Simulation summary

DD-PBE0 on HSE06 geometries gives the Ga–vacancy pair in α-germanium (at the measured lattice, charge 0, spin 1/2, about Cs symmetry, nucleus: Ge with 4 Ge at 2.45 to 2.46 Å, 4.15 Å from the atom with the most spin, mean of 2 alike) (remark: sensitive to the k-mesh; rough, as it's sensitive to the k-mesh; the isotropic part lacks core polarization) a ⁷³Ge isotropic HF parameter a of -12.3 MHz and a ⁷³Ge axial hyperfine parameter b (defined by A∥ = a + 2b) of -1.62 MHz.